Computed values

Ag2V in #63 by PBEsol → calculated bandgap energy 0.00 eV
GeMg2O4 in #139 by LDA → calculated bandgap energy 2.67 eV [experimental value: GeMg2O4 (spinel, Fd-3m): optical gap 5.1 eV (film, spectroscopic ellipsometry)]